Computed values

| compound | space group | case | functional | remark | result |
|---|---|---|---|---|---|
| SnCu2Br6 | R-3, #148 | - | rVV10 | - | Voigt–Reuss–Hill shear modulus 8.93 GPa; VRH Young's modulus 23.40 GPa; elastic constant C11 46.01 GPa; elastic constant C12 19.29 GPa; elastic constant C13 9.37 GPa; elastic constant C33 27.21 GPa |
| CdAg4Ge2S7 | Cc, #9 | P substituting for S (P_S) (site 2 of 7), 1 in 14 | DFT (PBEsol) | doubtful: the moment doesn't fit the electron count, so bands are partly filled on this k-mesh | total spin moment per cell 0.556 μ_B; largest atomic spin magnetic moment 0.123 μ_B |
| NaLi2CrO4 | I-42m | (100) surface, 12.5 Å film | hybrid DFT (HSE06) | - | largest atomic spin magnetic moment 0.868 μ_B |
| SnCrCuSe4 | Imma, #74 | - | DFT (r2SCAN) | - | mean atomic volume 22 A^3/atom |
| CuAuBa2 | R3m, #160 | (11-20)-oriented surface, 9.1 Å film | r2SCAN+D4 | - | density of states within about 0.2 eV of the Fermi energy 0.624 states/eV per atom |
| CuCo4Ti5 | P4/mmm, #123 | (1 0 1)-oriented surface, 11.5 Å film | DFT (r2SCAN) | doubtful | density of states within about 0.2 eV of the Fermi energy 0.656 states/eV per atom; near-EF spin polarization 30.75 %; largest atomic spin magnetic moment 1.444 μ_B |
| Cs2SiH6 | Fm-3m, #225 | (1 1 0)-oriented surface, 5.9 Å film | hybrid DFT (HSE06) | - | CBM depth below vacuum 1.5 eV |
| Y2MgF8 | C2/m, #12 | (0 0 1)-oriented surface, 12.9 Å film | r2SCAN+D3(BJ)+SOC | - | theoretical minimum direct energy gap 7.447 eV |
| GaCo3Ti2 | P-3m1, #164 | (10-10)-oriented surface, 7.1 Å film | DFT (PBEsol) | - | density of states within about 0.2 eV of the Fermi energy 0.836 states/eV per atom; largest atomic spin magnetic moment 0.000 μ_B |
| BiK2Rb | P-6m2, #187 | - | DFT (r2SCAN) | - | CBM effective mass 0.10 mₑ |
| Ta3Hf2Ge4 | P2_1/c, #14 | - | HSEsol | - | density of states within about 0.4 eV of the Fermi energy 0.302 states/eV per atom |
| Ca4Ag3Ge | R-3m | neutral B interstitial, 32-atom cell | HSE12s | - | density of states within about 0.4 eV of the Fermi energy 0.392 states/eV per atom |
| Hf2ZrW3C6 | C2/m | neutral W vacancy (site 2 of 2), 24-atom cell | HSEsol | - | density of states within about 0.4 eV of the Fermi energy 0.184 states/eV per atom |
| La2Pt3NiIn2 | P3m1 | (11-20) surface, 9.1 Å film | DFT (r2SCAN) | - | density of states within about 0.2 eV of the Fermi energy 0.501 states/eV per atom |
| monazite-type strontium selenate | - | (0 0 1)-oriented surface, 10.4 Å film | HSE12s | doubtful: it includes the strain energy of another functional's geometry | surface energy per unit area 0.4 J m⁻² |
| B2 MoW | - | vanadium substituting for W, 1 in 16 | r2SCAN+SOC | - | density of states within about 0.4 eV of the Fermi energy 0.490 states/eV per atom |
| Pd9MnTi2 | P4/mmm, #123 | neutral vacancy on the Mn sublattice (V_Mn), 48-atom cell | DFT (PBEsol) | - | density of states within about 0.4 eV of the Fermi energy 0.653 states/eV per atom; near-EF spin polarization 9.66 %; total spin moment per cell 12.26 μ_B; largest atomic spin magnetic moment 3.946 μ_B |
| Ge11Si | C2, #5 | As substituting for Si (As_Si), 1 in 4 | DFT (r2SCAN) | doubtful | energy of substitution 0.4 eV |
| vanadium dioxide(R) | - | (1 1 0)-oriented surface, 12.8 Å film | DFT (PBEsol) | - | density of states within about 0.2 eV of the Fermi energy 0.371 states/eV per atom; near-EF spin polarization 86.91 %; largest atomic spin magnetic moment 1.005 μ_B |
| Cd3S2Te | P3m1 | neutral Cd-on-Te antisite, 24-atom cell | DFT (LDA) | doubtful | total spin moment per cell 0.001 μ_B |
| Cu6La2Sr | P6/mmm, #191 | - | r2SCAN+SOC | - | density of states within about 0.2 eV of the Fermi energy 0.625 states/eV per atom |
| MoV | P4/nmm, #129 | (0 0 1)-oriented surface, 12.2 Å film | DFT (r2SCAN) | - | work function Φ 4.0 eV |
| RbKMgH4 | I4mm | (100) surface, 10.1 Å film | DFT (LDA) | doubtful: it includes the strain energy of another functional's geometry | surface energy per unit area 0.5 J m⁻² |
| BaV2P2 | I4/mmm | S substituting for P, 1 in 10 | DFT (r2SCAN) | - | energy of substitution -0.8 eV |
| Cu3Ru2NiCo | Imm2, #44 | - | DFT (PBEsol) | - | mean atomic volume 12 A^3/atom |
| monoclinic wolframite scandium niobate | - | (0 1 0)-oriented surface, 11.3 Å film | DFT (PBEsol) | - | CBM depth below vacuum 3.5 eV |
| AlInZnTe4 | I-4, #82 | - | hybrid DFT (HSE06) | - | theoretical largest gap near EF 1.937 eV; theoretical HOMO-LUMO gap 1.937 eV |
| Al2GaSc3P6 | C222, #21 | - | TASK | - | CBM effective mass 0.64 mₑ |
| CoAg2Ba2O2Se2 | I4/mmm, #139 | (1 0 0)-oriented surface, 6.0 Å film | DFT (LDA) | doubtful: it includes the strain energy of another functional's geometry | surface energy per unit area 1.1 J m⁻² |
| Zr2TiGeO8 | P2 | Bi substituting for Ge, 1 in 4 | r2SCAN+D3(BJ) | doubtful: it includes the strain energy of another functional's geometry | energy of substitution 2.9 eV |
| Hf3N | R-3c, #167 | - | DFT (r2SCAN) | - | density of states within about 0.2 eV of the Fermi energy 0.625 states/eV per atom |
| Cd6MgZnS6Se2 | Fmm2 | - | GLLB-SC | - | CBM effective mass 0.17 mₑ |